DFT results

compound, space group, functional, result
alpha-Ga4GeO8, -, DFT-r2SCAN, calculated smallest direct gap 3.08 eV
orthorhombic AlBaInTe4, I222, the RPA on the volume (on r2SCAN's orbitals), RPA equilibrium volume 36.09 Å^3/atom
monoclinic CuInMo2O8, C2/c, DFT-r2SCAN, net magnetic moment μ 0.00 μ_B/atom
orthorhombic NiScSi, Pnma, DFT-r2SCAN, enthalpy of formation -0.91 eV atom⁻¹
triclinic As6Fe7O24, P-1, r2SCAN+U, modulus of rigidity 47 GPa; Young's modulus 122 GPa
C14 Be2W(0001), -, DFT-r2SCAN, surface energy per unit area 3.17 J m-2
orthorhombic Cr4Cu3Te8, Imm2, DFT-r2SCAN, mass per unit volume 6.46 g/cm³; energy relative to the most stable decomposition products 12 meV atom⁻¹; cohesive energy per atom 3.28 eV atom⁻¹; electronic density of states at the Fermi level N(EF) 0.22 per eV per atom
tetragonal F7Mn2Rb3(0 0 1), I4/mmm, r2SCAN+U, VBM depth below vacuum 3.98 eV
KTl2ScF6, Fm-3m, AFQMC on cohesion (with the RPA's size correction), atomisation energy per atom calculated with AFQMC 4.537 eV atom⁻¹; fraction of the cohesive energy due to electron correlation 29 %
orthorhombic HfNTiZn(0 1 0), Cmcm, DFT-r2SCAN, electron work function 4.44 eV
tetragonal AsCdGePSn, I4_1md, r2SCAN+rVV10, modulus of rigidity 23 GPa; Young's modulus 61 GPa
orthorhombic P3Tc, Pnma, DFT-r2SCAN, net magnetic moment μ 0.00 μ_B/atom